Computed values

According to r2SCAN+rVV10, a bilayer of α-In2Se3-type Al2Te3 (fourfold side down) in AbBcA CaAbC stacking (sites lettered from the bottom, anions in capitals) (remark: not checked against measurements; rough, as the gap is nearly or fully closed) has an energy of this stacking minus that of AbBcA BcCaB stacking of 4.43 meV per unit cell, a ΔV (top vacuum − bottom vacuum) of -2517.6 mV and a net electron gain of the top layer from the bottom layer of -7.40 ×10¹² cm⁻².
According to r2SCAN+rVV10, a bilayer of α-In2Se3-type Al2Se3 (fourfold side down) with its upper layer shifted 7/12 of the cell's long diagonal from AbBcA AbBcA stacking (sites lettered from the bottom, anions in capitals, AbBcA BcCaB is at 1/3) (remark: not checked against measurements; rough, as the gap is nearly or fully closed) has an energy of this stacking minus that of AbBcA BcCaB stacking of 9.81 meV per unit cell, a spacing of the atomic planes bounding the van der Waals gap of 3.440 Å and a ΔV (top vacuum − bottom vacuum) of -3818.6 mV.